1. cubic BP, ε_biax = +2.4% in the (110) plane: DFT (PBEsol) energy relative to the unstrained cell 17.29 meV/atom, mean in-plane stress, positive in tension 9.731 GPa
2. InSbTe3, freestanding sheet, uniaxial ε = +1% along the shortest lattice translation: PET-MAD-S 1.6 (machine-learned potential) energy relative to the unstrained cell -0.448 meV/atom, uniaxial stress, positive in tension -0.158 N/m
3. Si7C [P-43m], -0.8% biaxial strain in the (111) plane: PET-OMat-S (machine-learned potential) energy relative to the unstrained cell 1.678 meV/atom, mean in-plane stress, positive in tension -1.921 GPa
4. C11b WSi2, uniaxial strain ∥ [001]: -1.2%: PET-MAD-S 1.6 (machine-learned potential) energy relative to the unstrained cell 2.897 meV/atom, uniaxial stress, positive in tension -5.764 GPa
5. GaAlO3 [R32], +1.5% shear strain between [11-20] and [1-100]: PET-OMat-S (machine-learned potential) energy relative to the unstrained cell 0.819 meV/atom, shear stress 1.842 GPa
6. LaMn2Si2 [I4/mmm, no. 139], uniaxial strain ∥ [110]: +3%: MACE-MPA-0 (machine-learned potential) energy relative to the unstrained cell 6.667 meV/atom, uniaxial stress, positive in tension 3.929 GPa
7. rock-salt LiH, ε_biax = -3% in the (111) plane: MACE-MPA-0+D3(BJ) (machine-learned potential) energy relative to the unstrained cell 7.212 meV/atom, mean in-plane stress, positive in tension -5.423 GPa
8. PtNiGeSi [Pm, no. 6], ε_biax = +3% in the (100) plane: PET-OMat-S (machine-learned potential) energy relative to the unstrained cell 11.84 meV/atom, mean in-plane stress, positive in tension 4.186 GPa